## H2O adsorbed on chlorinated rutile TiO2(110), with 2.6 terminal Cl and 2.6 bridging Cl per nm², coverage 0.87 per nm², intact
HSE06-D3//r2SCAN+rVV10 results
remark: not checked against measurements; depends on the slab's thickness
adsorption energy (negative if bound): -1.28 eV

## CF2 on clean Cu(111), intact molecule, surface coverage 1.14 nm^-2
vdW-DF2 results
remark: the same calculation in r2SCAN+rVV10 missed its lab check
adsorption energy (negative if bound): -1.00 eV

## CHCCHCO adsorbed on Co(0001)
r2SCAN+rVV10//rev-vdW-DF2 results
remark: the same calculation in rev-vdW-DF2 missed its lab check
adsorption energy (negative if bound): -4.01 eV
formation energy (against CH4(g), H2O(g) and H2(g)): 5.48 eV

## ClF adsorbed on the α-cristobalite SiO2 (101) surface (4.9 single silanols nm⁻²), intact molecule, surface coverage 0.61 nm^-2
RPBE-D3//r2SCAN+rVV10 results
remark: the same calculation in r2SCAN+rVV10 missed its lab check
adsorption energy (negative if bound): -0.36 eV

## InMe3 adsorbed on bare α-MoO3(010), coverage 0.77 per nm², intact
rev-vdW-DF2//r2SCAN+rVV10 results
remark: not checked against measurements; the gap nearly closes, so it's sensitive to the cell and method; at best metastable, as a reacted form is lower in r2SCAN+rVV10
adsorption energy (negative if bound): -0.53 eV

## AlCl3 on an unpassivated Si(100) wafer surface, p(2×2) with buckled dimers, intact molecule, surface coverage 0.85 nm^-2
HSE06-D3//r2SCAN+rVV10 results
remark: the same calculation in r2SCAN+rVV10 missed its lab check; counts from the monomer, though the vapour can be largely dimers
adsorption energy (negative if bound): -2.38 eV

## HCl on As-dimer-terminated GaAs(100)-(2×2) with an H coverage of one per dimer, intact molecule, surface coverage 0.78 nm^-2
HSE06-D3//r2SCAN+rVV10 results
remark: not checked against measurements
adsorption energy (negative if bound): -0.38 eV

## AlMe3 adsorbed on Si0.5Ge0.5(100)-(2×1), with one H on each dimer atom, intact molecule, surface coverage 0.82 nm^-2
RPA@PBEsol//r2SCAN+rVV10 results
remark: not checked against measurements; one random arrangement of the alloy; counts from the monomer, though the vapour can be largely dimers; at best metastable, as a reacted form is lower in r2SCAN+rVV10
adsorption energy (negative if bound): -0.42 eV

## Pt(MeCp)Me3 adsorbed on bare Mo(110), intact molecule, surface coverage 0.89 nm^-2
r2SCAN+rVV10 results
remark: this method missed its lab check; partly dissociated, with a bond stretched by over 18%
adsorption energy (negative if bound): -4.03 eV

## AlMe3 adsorbed on bare β-Si3N4(0001), coverage 0.67 per nm², intact
rev-vdW-DF2//r2SCAN+rVV10 results
remark: not checked against measurements; counts from the monomer, though the vapour can be largely dimers; the surface is metastable, as it has a lower form; at best metastable, as a reacted form is lower in r2SCAN+rVV10
adsorption energy (negative if bound): -2.61 eV

## CH3CH2CH2CH3 adsorbed on the N/Ti-terminated TiN(100) surface
rev-vdW-DF2 results
remark: this method missed its lab check
adsorption energy (negative if bound): -0.43 eV
formation energy (against CH4(g) and H2(g)): 1.53 eV

## adsorbed C2H2 on Ru(0001) with preadsorbed O at 3.9 atoms/nm², lateral cell area: 1.02 nm²
RPBE//rev-vdW-DF2 results
remark: the same calculation in rev-vdW-DF2 missed its lab check on clean surfaces
adsorption energy (negative if bound): -1.88 eV
change in adsorption energy from the clean surface (positive if weaker): 0.54 eV